DFT results

Cu2CdSiS3Se (Cm), (010) surface, 3.9 Å film
functional: PBEsol
VBM depth below vacuum: 5.67 eV